Calculated properties

Q: What does hybrid DFT (HSE06) give for C on Si's site with added H near the interface of pseudomorphic Si0.75Ge0.25 on Si(001) (3.4 angstroms inside the silicon from interface 1) (remark: one site in one model; one charge is only metastable; this method missed its lab check)?
A: The Et − Ev (+1/0), Si0.75Ge0.25 is -0.04 eV.

Task: estimate the HISS result for a Ge vacancy near the SiO2/Si0.75Ge0.25(110) interface (Si0.75Ge0.25 strained to Si) (Si0.75Ge0.25 side of interface 1, depth 2.8 Å, 4 Si first neighbours) (remark: one site in one model; one charge is only metastable; a nearby site is lower; a lower state of another sort isn't counted; the same calculation in HSE06 missed its lab check).
Answer: Et − Ev (-1/-2), Si0.75Ge0.25 1.22 eV